Computed values

Calculations on Hf2SiC (P63/mmc) with BEEF-vdW yield a lowest optical phonon at the zone centre (negative if imaginary) of 63.54 cm⁻¹. Calculations on SrN₆ (Fddd) (external pressure of 7.5 GPa) with PET-MAD-S 1.6 (machine-learned potential) yield a lowest optical phonon at the zone centre (negative if imaginary) of -46.40 cm⁻¹.